r2SCAN run on AlIr (Pm-3m), vacancy-mediated gold diffusion, substituting for Ir, as a complex with a vacant Ir site (remark: not checked against measurements; the ideal crystal is unstable in this method) finished: solute-vacancy binding energy (positive if they attract) = -0.05 eV
HSE06 run on V_N–Cl complex near the Al2SiO5/GaN(0001) interface, Al2SiO5/GaN interface 1, gallium-polar (0001) orientation of the GaN, 1.5 Å into the GaN (remark: one site in one model; shallow levels aren't counted) finished: stable charge across the gap of GaN = 2 e
rev-vdW-DF2 run on Al(Me-amd)(C2H5) adsorbed on Al-terminated NiAl(100), Me-amd: N,N'-dimethylacetamidinate finished: longest C-N bond length within the adsorbate = 1.54 Å
r2SCAN run on a-SiOₓ with x = 1.5 and one extra Y atom, q = +3, midgap Fermi level, mean over the most stable site in each supercell (remark: not checked against measurements; the glass is a bond-switching model; the glass settled further in some cells) finished: solution energy (against bulk Y) = 2.61 eV, solution energy (against a free Y atom) = -1.50 eV
PBEsol on HSE06 geometries run on GaN, defect pair of interstitial fluorine and magnesium substituting for gallium, charge -1, spin 1/2, about Cs symmetry, nucleus: N with 3 Ga at 1.89 to 1.95 Å, with the most spin finished: isotropic ¹⁴N hyperfine coupling a = 24.0 MHz, axial ¹⁴N hyperfine coupling b (A∥ = a + 2b) = 33.3 MHz, quadrupole coupling eQVzz/h of ¹⁴N = 3.16 MHz, net spin on the atom (in its Voronoi cell) = 0.693 electrons
r2SCAN+rVV10 run on clean (110) surface of molybdenum, band of the antisymmetric stretch of H bonded to Mo and Si (mixed with the symmetric stretch of H bonded to Mo and Si; 2 modes per cell) at the reacting site before the step Cl* + SiH3* → SiH3Cl (earlier: SiH3Cl dissociates at its bond to Cl), lateral cell size 1.1 nm² (remark: such values missed their lab check in r2SCAN+rVV10) finished: harmonic wavenumber of the band's lowest mode = 1045 cm-1, harmonic wavenumber of the band's highest mode = 1066 cm-1
r2SCAN run on amorphous In-Ga-Zn oxide (In:Ga:Zn = 5:1:6), Ga atom (bonded to 5 O; to 4 O without the defect; 3.87 Å from the defect) at interstitial H (charge -1; as H on metal; nearest metals Zn at 1.6 Å, In at 2.0 Å, Zn at 2.4 Å, Zn at 2.6 Å and Zn at 3.2 Å) (remark: not checked against measurements; a learned potential made the glass; usually not the lowest form at this charge; includes a lasting rearrangement of the glass; without the cell's charged background, about 0.2 eV higher per unit of positive charge; with the core hole its sign may differ) finished: initial-state Ga 1s binding-energy shift (relative to its element's mean in the defect-free film) = -0.13 eV, initial-state Ga 1s binding-energy shift (relative to the same atom without the defect) = -0.50 eV
r2SCAN+rVV10 run on slab model of the monoclinic HfO2 (001) surface (P21/c, free-standing, 6 cation layers), 2 × 1 lateral supercell, no passivation, Gd_Hf ×2 and V_O ×1 per 53 Å² cell, dopants in the mid-slab layers (remark: not checked against measurements; the doped film is only metastable) finished: mean change on doping in the bond vectors of cation layer 1 (counted from the surface, mean of both faces) = 0.07 Å, mean change on doping in the bond vectors of cation layer 2 (counted from the surface, mean of both faces) = 0.12 Å, mean change on doping in the bond vectors of cation layer 3 (counted from the surface, mean of both faces) = 0.34 Å
r2SCAN with HSE06 band edges run on YAG (Al5Y3O12) (Ia-3d), cerium substituting for yttrium, Δμi = 0 for all elements, relative to the elemental phases (remark: not checked against measurements) finished: formation energy with Fermi level in mid gap = 0.58 eV, most stable charge with Fermi level in mid gap = 1 e
PBE0-D3(BJ)/SMD//B3LYP-D4 run on Si–O bond cleavage in Si(OSiH3)(OH)2-OH (SiO2 cluster model) by two HF molecules in aqueous solution, microsolvated by 3 additional H2O, c(preassociated etchant) = 1 mol/L, associative path (remark: this method missed its lab check) finished: Gibbs energy barrier at 25 °C (largest rise from the reactants or any minimum reached first) = 60.9 kJ/mol, log10 of the Eyring rate per bond in s⁻¹ (25 °C, 1 mol/L of preassociated etchant) = 2.1
rev-vdW-DF2 run on (0001) face of bare ruthenium, ordered monolayer of the amine C6H7N (R-NH2 → RNH2*, R = phenyl), 4.54 molecules per square nanometre, with 2 in the computational cell (remark: this kind of calculation missed its lab check; such changes were mostly too negative; not every molecule is bonded to the surface) finished: change in work function on coating = -1.82 eV
r2SCAN+rVV10 run on diamond(100)-(2×1), with one H on each dimer atom, after replacing 7.9 H per nm² by Br, lateral cell area of 1.01 nm² (remark: this method missed its lab check on level shifts) finished: highest occupied level of the slab's upper half (relative to vacuum) = -6.24 eV, lowest unoccupied level of the slab's upper half (relative to vacuum) = -2.07 eV